compound & space group & case & functional & remark & ΔE$_{sub}$ [eV] \\
\hline
V$_2$Ir$_3$Al & P4/mmm, tetragonal & gallium substitutional on aluminum (Ga$_\text{Al}$), 1 of 4 replaced & r2SCAN meta-GGA & - & 1.04 \\
InGa$_2$P$_2$Sb & Imm2, orthorhombic & selenium substitutional on phosphorus (Se$_\text{P}$) (next to 4 Ga), 1 of 10 replaced & SevenNet-0 (machine-learned potential) & - & -0.47 \\
Ti$_2$Ni$_2$Al & P4/mbm, tetragonal & silver substitutional on nickel (Ag$_\text{Ni}$), 1 of 12 replaced & r2SCAN+rVV10 & doubtful: it includes the strain energy of another functional's geometry & 1.47 \\
Pt$_3$SSe$_3$Te$_2$ & Cm, monoclinic & bismuth substitutional on tellurium (Bi$_\text{Te}$) (site 2 of 2), 1 of 12 replaced & MS-PBEl & doubtful: it includes the strain energy of another functional's geometry & 0.27 \\
Sr2PdCuAs2 & P-6m2 & La substituting for Sr, 1 in 8 & r2SCAN+rVV10 & doubtful & -0.78 \\
CoAg$_2$Al$_2$ & R3m, rhombohedral & copper substitutional on cobalt (Cu$_\text{Co}$), 1 of 7 replaced & DFT (PBEsol) & - & -0.38 \\
Sc$_3$In$_2$AlN$_6$ & P2/m, monoclinic & lead substitutional on indium (Pb$_\text{In}$), 1 of 4 replaced & HSE06 hybrid DFT & doubtful: it includes the strain energy of another functional's geometry & 2.85 \\
monoclinic tantalum ditelluride & C2/m, monoclinic & arsenic substitutional on tellurium (As$_\text{Te}$) (site 2 of 3), 1 of 18 replaced & PET-OMat-S (machine-learned potential) & doubtful: it includes the strain energy of another functional's geometry & 0.64 \\